Crystal & Symmetry & experiment & Method & Calculated electronic band gap [eV] \\
\hline
SnO$_{2}$ & P2$_{1}$/c & SnO2 (phase not stated): band gap 3.6 eV (macroscopic bulk) & r2SCAN+rVV10 & 1.5 \\